| crystal | symmetry | method | result | measured |
|---|---|---|---|---|
| SrCdSn2O6 | R3 | r2SCAN | electron density-of-states effective mass 0.27 m_e; smallest principal value of the conduction-band effective mass tensor 0.26 m_e; m*$_{e}$ along the heaviest axis 0.29 m_e; vertical energy gap from the conduction band edge to the next band up 4.39 eV; hole density-of-states effective mass 7.73 m_e; lowest hole effective mass in any crystal direction 1.48 m_e | - |
| RbBe$_{2}$F$_{5}$ | P321, trigonal | r2SCAN+rVV10 | mass per unit volume 2.99 g/cm³; formation energy with respect to competing phases 5 meV atom⁻¹; cohesive energy 5.09 eV per atom | - |
| Li$_{2}$LaSiN$_{3}$ | C2/m, monoclinic | r2SCAN, averaged at 300 K | ⟨m$_{h}$*⟩ 1.15 m_e | - |
| MoPt$_{2}$ | Immm, orthorhombic | r2SCAN | magnetization M 0.00 μ_B/atom | - |
| Y4Sn3 | I-43d | a learned potential, at 300 K with vibrations, on a structure that the potential relaxed and DFT didn't | MLIP atomic volume at 300 K with phonon contributions 28.15 Å³/atom | - |
| SrNiCuAs$_{2}$ | I$\bar{4}$m2, tetragonal | r2SCAN | formation energy per atom -0.65 eV per atom | - |
| phosphorus(III) oxide | P2$_{1}$/m, monoclinic | r2SCAN+rVV10 | formation energy per atom -1.63 eV per atom | formation enthalpy -1640.1 kJ/mol, or -1.6998 eV/atom (298 K) |
| CaPd2Zn2 | I4/mmm | r2SCAN | formation energy per atom -0.57 eV per atom | - |
| Rb$_{2}$(OH)Br | P2$_{1}$/m, monoclinic | r2SCAN+rVV10 | average volume per atom 25.5 Å³/atom | - |
| Pd$_{2}$AlGe | Fm$\bar{3}$m, cubic | r2SCAN, from the optical spectrum | free-carrier plasma frequency ω$_{p}$ 6.33 eV | - |
| RbLaO$_{2}$ | R$\bar{3}$m, rhombohedral | DD-r2SCANH with spin-orbit coupling | calculated E$_{g}$ 6.02 eV | - |
| RbNa$_{2}$Nb$_{3}$O$_{9}$ | P3c1, trigonal | r2SCAN | formation energy per atom -2.71 eV per atom | - |